DFT results

compound, symmetry, system, theory, remark, computed band gap E_g [eV]
Zr3ZnO, Cmcm, "(110) surface, 9.7 Å film", HSE, -, 0.00
V5MnRu6, #65, -, r²SCAN, not the ground state, 0.00
AlAsO4 (100), #4, d_slab = 8.9 Å, r2SCAN+D4, "doubtful: a missing or small moment may come from starting with too little spin, or none", 0.00
Mn4PSbAs2, #8, -, r²SCAN, -, 0.00